Computed values

| Formula | Symmetry | System | Functional | Work function [eV] |
|---|---|---|---|---|
| (001)-oriented FeSi-type AlPt surface | - | film 4.9 angstroms in thickness | LDA | 4.99 |
| (001)-oriented orthorhombic manganese cobalt oxide Mn<sub>2</sub>CoO<sub>3</sub> surface | Immm | film 13.4 angstroms in thickness | PBEsol | 3.81 |